DFT results

[r²SCAN+rVV10] the (100) surface of antipolar orthorhombic (Pbca) Hf0.5Zr0.5O2, long axis a, with water at a chemical potential of -1.5 eV from a free molecule's energy at 0 K, lowest termination found (remark: not checked against measurements): water coverage = 7.5 H2O per nm²
[r²SCAN+rVV10] (011) facet of monoclinic HfO2 (space group P21/c), with water at a chemical potential of -1.5 eV from a free molecule's energy at 0 K, lowest termination found (remark: not checked against measurements): water coverage = 5.4 H2O per nm²